DFT results

## ordered Cd₀.₂₅Hg₀.₇₅Se in P-43m
DFT (LDA) results
ΔE_mix vs. F-43m HgSe and F-43m CdSe: 3.145 meV/atom